{"formula": "bare GaN(0001̄)-2×2 surface with Ga adatoms", "case": "neutral Al atom on Ga's site, A = 1.05 nm² per surface cell", "xc": "r2SCAN+rVV10", "mean length of the Al atom's bonds to the host (in an adatom's place) [Å]": 1.85, "mean length of the Al atom's bonds to the host (in the second atomic layer) [Å]": 1.88, "mean length of the Al atom's bonds to the host (in the fourth atomic layer) [Å]": 1.89, "mean length of the Al atom's bonds to the host (in the sixth atomic layer) [Å]": 1.89}